First-principles data

r²SCAN predicts that O_i near the SiO2/4H-SiC(11-20) interface (depth of 0.0 Å in amorphous SiO2 from interface 1, 3 Si neighbor(s) in charge state +2, 2 Si neighbor(s) in charge state -2) (remark: one site in one model; the defect moves or rebonds away from this site; the same calculation in HSE06 missed its lab check) has an effective U for charge state -1 of -1.22 eV.

HISS gives Si interstitial defect near the interface between SiO2 and the underlying Si3N4 (2.3 Å into amorphous Si3N4 from interface 1, bonded to 2 N at charge +2 and to 1 N + 3 Si at charge -2) (remark: one site in one model; includes a wider rearrangement of the stack; the defect moves or rebonds away from this site; not converged with the cell's size; the same calculation in HSE06 missed its lab check) an effective U for charge state -1 of 0.32 eV.

r²SCAN predicts that an Al vacancy near the interface of pseudomorphic Al0.5Ga0.5N on GaN(0001) (4.1 Å deep on the Al0.5Ga0.5N side of interface 1 with Ga-polar (0001) GaN, 4 N neighbours) (remark: one site in one model; the defect moves or rebonds away from this site; a broken-symmetry spin state; the same calculation in HSE06 missed its lab check) has an effective U for charge state +1 of 0.23 eV.